Computed values

thermal ALD of RuSi on Ru/Si-terminated CsCl-type RuSi(110) from RuF5, then SiH4, doses: 10 Pa for 2 s then 100 Pa for 10 s, with 5 s purges by a mean-field microkinetic model on r²SCAN+rVV10//rev-vdW-DF2 (worse than guessing on published processes) (remark: this model missed its lab check; some by-products' volatility is assumed; saturation is unsure, as dense layers rebuild the surface; self-limited growth, off the film's composition) -> net Ru gain per ALD cycle at a substrate temperature of 100 °C 10 atoms/nm², net Si gain per ALD cycle at a substrate temperature of 100 °C 16 atoms/nm²
thermal ALD cycle RuF₅/purge/NH₃/purge/H₂/purge for Ru growth on Ru(0001), doses: 10 Pa for 2 s then 100 Pa for 10 s then 100 Pa for 10 s, with 5 s purges by a mean-field microkinetic model on optB88-vdW//rev-vdW-DF2 (worse than guessing on published processes) (remark: this model missed its lab check; self-limited growth; the outcome rests on a by-product's vapour pressure, which is very unsure) -> net Ru gain per ALD cycle at a substrate temperature of 200 °C 1.7 atoms/nm²